Computed values

Within r2SCAN+rVV10, Y2SnSe4 in Cmcm is found to have a band gap pressure coefficient of -59.6 meV/GPa, a computed ∂Eg/∂(ln V) of 3.23 eV, a computed hydrostatic deformation potential of the lowest direct gap (dE/d ln V) of 3.97 eV and a bulk modulus of elasticity of 54.1 GPa.
Within r2SCAN+U, AgCrO2F2 in P21/m is found to have a band gap pressure coefficient of -2.4 meV/GPa, a computed ∂Eg/∂(ln V) of 0.17 eV, a computed hydrostatic deformation potential of the lowest direct gap (dE/d ln V) of 0.17 eV, a d ln M/d ln V of -1.55 and a bulk modulus of elasticity of 70.7 GPa.
C9H9BrCuN5 in P-1 was studied in r2SCAN+rVV10, where its band gap pressure coefficient equals -166 meV/GPa, its computed ∂Eg/∂(ln V) equals 2.25 eV, its computed hydrostatic deformation potential of the lowest direct gap (dE/d ln V) equals 2.29 eV and its bulk modulus of elasticity equals 13.5 GPa.
Within r2SCAN+rVV10, CaBiS2F in P4/nmm is found to have a band gap pressure coefficient of -33.7 meV/GPa, a computed ∂Eg/∂(ln V) of 2.05 eV, a computed hydrostatic deformation potential of the lowest direct gap (dE/d ln V) of 2.06 eV and a bulk modulus of elasticity of 61.0 GPa.
In3O2F5 in Pnma was studied in r²SCAN, where its band gap pressure coefficient equals 42.0 meV/GPa, its computed ∂Eg/∂(ln V) equals -5.09 eV, its computed hydrostatic deformation potential of the lowest direct gap (dE/d ln V) equals -5.18 eV and its bulk modulus of elasticity equals 121 GPa.
Ba3Hf2VO9 in C2/m was studied in r2SCAN+U, where its band gap pressure coefficient equals -15.0 meV/GPa, its computed ∂Eg/∂(ln V) equals 2.50 eV, its computed hydrostatic deformation potential of the lowest direct gap (dE/d ln V) equals 2.33 eV, its d ln M/d ln V equals 0.68 and its bulk modulus of elasticity equals 167 GPa.
Within r²SCAN, La5CuS8 in I-4 is found to have a band gap pressure coefficient of -13.7 meV/GPa, a computed ∂Eg/∂(ln V) of 0.94 eV, a computed hydrostatic deformation potential of the lowest direct gap (dE/d ln V) of 0.11 eV and a bulk modulus of elasticity of 68.4 GPa.
Ba4SeS3 in P2/m was studied in r2SCAN+rVV10, where its band gap pressure coefficient equals -23.1 meV/GPa, its computed ∂Eg/∂(ln V) equals 0.99 eV, its computed hydrostatic deformation potential of the lowest direct gap (dE/d ln V) equals 0.92 eV and its bulk modulus of elasticity equals 42.8 GPa.
AgBi2RhO6 in R3 was studied in r²SCAN, where its band gap pressure coefficient equals -1.5 meV/GPa, its computed ∂Eg/∂(ln V) equals 0.16 eV, its computed hydrostatic deformation potential of the lowest direct gap (dE/d ln V) equals 0.16 eV and its bulk modulus of elasticity equals 109 GPa.
Ba2EuCl7 in P21/c was studied in r2SCAN+rVV10, where its band gap pressure coefficient equals 7.2 meV/GPa, its computed ∂Eg/∂(ln V) equals -0.23 eV, its computed hydrostatic deformation potential of the lowest direct gap (dE/d ln V) equals -0.32 eV, its d ln M/d ln V equals 0.05 and its bulk modulus of elasticity equals 32.6 GPa.
Within r²SCAN, AcOCl in P4/nmm is found to have a band gap pressure coefficient of -62.5 meV/GPa, a computed ∂Eg/∂(ln V) of 4.40 eV, a computed hydrostatic deformation potential of the lowest direct gap (dE/d ln V) of 4.04 eV and a bulk modulus of elasticity of 70.4 GPa.
C10H16Ag2I4N4 in P-1 was studied in r2SCAN+rVV10, where its band gap pressure coefficient equals 28.0 meV/GPa, its computed ∂Eg/∂(ln V) equals -0.37 eV, its computed hydrostatic deformation potential of the lowest direct gap (dE/d ln V) equals -0.25 eV and its bulk modulus of elasticity equals 13.3 GPa.
Sr5N2Se2 in C2/m was studied in r2SCAN+rVV10, where its band gap pressure coefficient equals 32.7 meV/GPa, its computed ∂Eg/∂(ln V) equals -1.53 eV, its computed hydrostatic deformation potential of the lowest direct gap (dE/d ln V) equals -2.71 eV and its bulk modulus of elasticity equals 46.9 GPa.
BiMn2O2(AsO4) in Pnma was studied in r2SCAN+U, where its band gap pressure coefficient equals -42.3 meV/GPa, its computed ∂Eg/∂(ln V) equals 3.62 eV, its computed hydrostatic deformation potential of the lowest direct gap (dE/d ln V) equals 3.45 eV, its d ln M/d ln V equals 0.07 and its bulk modulus of elasticity equals 85.5 GPa.
AlMoO4 in Cmmm was studied in r2SCAN+U, where its band gap pressure coefficient equals -1.5 meV/GPa, its computed ∂Eg/∂(ln V) equals 0.36 eV, its computed hydrostatic deformation potential of the lowest direct gap (dE/d ln V) equals 0.18 eV, its d ln M/d ln V equals 0.75 and its bulk modulus of elasticity equals 245 GPa.
Within r²SCAN, LiSr3Be3(BO3)3F4 in R3m is found to have a band gap pressure coefficient of 107 meV/GPa, a computed ∂Eg/∂(ln V) of -7.59 eV, a computed hydrostatic deformation potential of the lowest direct gap (dE/d ln V) of -7.80 eV and a bulk modulus of elasticity of 70.9 GPa.
Within r²SCAN, CaZn2F6 in C2/m is found to have a band gap pressure coefficient of 24.3 meV/GPa, a computed ∂Eg/∂(ln V) of -1.64 eV, a computed hydrostatic deformation potential of the lowest direct gap (dE/d ln V) of -2.07 eV and a bulk modulus of elasticity of 67.5 GPa.
Within r2SCAN+rVV10, CH4LiO3P in P21/c is found to have a band gap pressure coefficient of 161 meV/GPa, a computed ∂Eg/∂(ln V) of -3.14 eV and a bulk modulus of elasticity of 19.5 GPa.
K7BaLu2B15O30 in R32 was studied in r²SCAN, where its band gap pressure coefficient equals 7.8 meV/GPa, its computed ∂Eg/∂(ln V) equals -0.46 eV, its computed hydrostatic deformation potential of the lowest direct gap (dE/d ln V) equals -0.42 eV and its bulk modulus of elasticity equals 58.9 GPa.
C15H11ClO2 in P-1 was studied in r2SCAN+rVV10, where its band gap pressure coefficient equals -90.6 meV/GPa, its computed ∂Eg/∂(ln V) equals 1.19 eV, its computed hydrostatic deformation potential of the lowest direct gap (dE/d ln V) equals 1.00 eV and its bulk modulus of elasticity equals 13.2 GPa.
Within r2SCAN+rVV10, C8H14CuO12 in P21 is found to have a band gap pressure coefficient of -75.6 meV/GPa, a computed ∂Eg/∂(ln V) of 1.75 eV, a computed hydrostatic deformation potential of the lowest direct gap (dE/d ln V) of 1.74 eV and a bulk modulus of elasticity of 23.2 GPa.
MgMo3S4 in P-1 was studied in r²SCAN, where its band gap pressure coefficient equals -11.6 meV/GPa, its computed ∂Eg/∂(ln V) equals 1.06 eV, its computed hydrostatic deformation potential of the lowest direct gap (dE/d ln V) equals 0.26 eV and its bulk modulus of elasticity equals 91.5 GPa.
Within r2SCAN+U, CuMg30NiO32 in P4/mmm is found to have a band gap pressure coefficient of -6.4 meV/GPa, a computed ∂Eg/∂(ln V) of 1.08 eV, a d ln M/d ln V of 0.02 and a bulk modulus of elasticity of 168 GPa.
Cu2FeGeTe4 in I-42m was studied in r2SCAN+rVV10, where its band gap pressure coefficient equals 5.3 meV/GPa, its computed ∂Eg/∂(ln V) equals -0.30 eV, its d ln M/d ln V equals 0.25 and its bulk modulus of elasticity equals 57.1 GPa.
YAg2O4 in C2/c was studied in r²SCAN, where its band gap pressure coefficient equals -2.5 meV/GPa, its computed ∂Eg/∂(ln V) equals 0.37 eV, its computed hydrostatic deformation potential of the lowest direct gap (dE/d ln V) equals 0.41 eV, its d ln M/d ln V equals 0.35 and its bulk modulus of elasticity equals 149 GPa.
Within r²SCAN, Bi6ZnO4(AsO4)4 in P1 is found to have a band gap pressure coefficient of 21.9 meV/GPa, a computed ∂Eg/∂(ln V) of -1.21 eV, a computed hydrostatic deformation potential of the lowest direct gap (dE/d ln V) of -1.08 eV and a bulk modulus of elasticity of 55.2 GPa.
Si2BP in I-42d was studied in r²SCAN, where its band gap pressure coefficient equals -15.2 meV/GPa, its computed ∂Eg/∂(ln V) equals 1.91 eV, its computed hydrostatic deformation potential of the lowest direct gap (dE/d ln V) equals 1.91 eV and its bulk modulus of elasticity equals 126 GPa.
BiCo2F9 in C2 was studied in r2SCAN+U, where its band gap pressure coefficient equals -21.4 meV/GPa, its computed ∂Eg/∂(ln V) equals 0.41 eV, its computed hydrostatic deformation potential of the lowest direct gap (dE/d ln V) equals 0.45 eV, its d ln M/d ln V equals -0.01 and its bulk modulus of elasticity equals 19.3 GPa.
C16H18N4Na2O12V2 in P-1 was studied in r2SCAN+rVV10, where its band gap pressure coefficient equals -76.9 meV/GPa, its computed ∂Eg/∂(ln V) equals 1.25 eV, its computed hydrostatic deformation potential of the lowest direct gap (dE/d ln V) equals 1.25 eV and its bulk modulus of elasticity equals 16.2 GPa.
Within r²SCAN, PdSi3P2 in P1 is found to have a band gap pressure coefficient of 0.9 meV/GPa, a computed ∂Eg/∂(ln V) of -0.11 eV, a computed hydrostatic deformation potential of the lowest direct gap (dE/d ln V) of -3.21 eV and a bulk modulus of elasticity of 116 GPa.
Within r2SCAN+U, NiSeO4 in C2/c is found to have a band gap pressure coefficient of 60.8 meV/GPa, a computed ∂Eg/∂(ln V) of -1.42 eV, a computed hydrostatic deformation potential of the lowest direct gap (dE/d ln V) of -2.10 eV, a d ln M/d ln V of 0.09 and a bulk modulus of elasticity of 23.3 GPa.
AcCrO4Br in C2/m was studied in r²SCAN, where its band gap pressure coefficient equals -9.4 meV/GPa, its computed ∂Eg/∂(ln V) equals 0.49 eV, its computed hydrostatic deformation potential of the lowest direct gap (dE/d ln V) equals 0.69 eV and its bulk modulus of elasticity equals 52.1 GPa.